First-principles data

Q: What does DFT (r2SCAN) give for tetragonal ScMgPt2 (P4/mmm, #123)?
A: The B_0 is 143 GPa.